DFT results

WLiSbO6 (Pbcn, No. 60)
functional: r²SCAN+D4
formation energy from the elements: -2.0 eV/atom

AuLiF4 (P42/m, No. 84)
functional: DD-r²SCANH with spin-orbit coupling
DD-r2SCANH minimum direct gap minus fundamental gap: 0.03 eV

GaZn2NaO4 (Pmn21, No. 31)
functional: r2SCAN meta-GGA
calculated energy gap: 2.2 eV

ThBi (Pm-3m)
functional: r²SCAN+rVV10
site magnetic moment (max.): 0.38 Bohr magnetons
net magnetization: 0.14 T
magnitude of the spin polarization at the Fermi level: 8 %
min(E_non-FM) − E_FM: 27 meV per magnetic atom

PtB2S4 (I4/m, No. 87)
functional: HSE06 hybrid DFT
calculated energy gap: 3.2 eV

LiSbP2Se6 (P21, No. 4)
functional: r²SCAN, of the electrons alone, at long wavelengths
optical refractive index: 2.670
double refraction: 0.288

TiBa2S4 (Pnma, No. 62)
functional: r²SCAN+rVV10
formation energy from the elements: -2.1 eV/atom

BeLiCsCl4 (I-4, No. 82), start: r²SCAN
functional: G0W0@r²SCAN
minimum direct gap from r²SCAN-based G₀W₀: 9.12 eV
minimum direct gap minus fundamental gap from G0W0 on top of r2SCAN: 0.00 eV

InAgGeS4 (I-4, No. 82)
functional: r2SCAN meta-GGA
formation energy from the elements: -0.5 eV/atom

CdLa2H2 (I4/mmm, No. 139), wavelength: 633, thickness: 10
functional: r2SCAN meta-GGA
CIELAB b*: 16
metric chroma (C*): 17
flat-surface absorptance averaged over the solar spectrum: 51 %
daylight transmission through a film of thickness 10 nm: 32 %
spectral bandwidth of optical hyperbolicity: 0.00 eV

Na2Al2O(BO3)2 (C2)
functional: r2SCAN meta-GGA
magnetization M: 0.0 μB/atom

Ga3Al2SbAs4 (Cm)
functional: an optimally tuned hybrid (PBE-based)
SR exact-exchange weight from optimal tuning: 26.1 %
WF spread Ω for the orbital used to tune the hybrid: 4.21 Å²

WZ InAs
functional: HSE06+D3
magnetization M: 0.0 μB/atom

ZnNb2C (P63/mmc, No. 194)
functional: r2SCAN meta-GGA
ρ_calc: 7.52 g cm⁻³
decomposition energy (negative if stable): 81 meV per atom
E_coh per atom: 5.92 eV/atom
Fermi-level density of states: 0.30 per eV per atom

ZrThN2I2 (Pmmn, No. 59)
functional: r²SCAN+rVV10
m_e*: 0.43 m₀

LiSi6As3 (Cmc21)
functional: r2SCAN meta-GGA
magnetization M: 0.0 μB/atom